{"compound": "Al7BN8", "space_group": "Cm", "system": "Pb on Al's site, an ordered alloy, on the 4b site with 4 N neighbours at a mean 1.90 Å", "method": "DD-RSH-CAM", "d_min(Pb–N), q = -3 [Å]": 2.19, "off-center displacement of Pb (charge state -3) [Å]": 0.20}
{"compound": "Al3YN4", "space_group": "Cm", "system": "point defect Pb(Al), atomically ordered alloy, substitution at the 2a Wyckoff site, 4 neighbouring N atoms, average site–N distance 1.96 Å", "method": "hybrid DFT (HSE06)", "d_min(Pb–N), q = -3 [Å]": 2.42, "off-center displacement of Pb (charge state -3) [Å]": 0.48}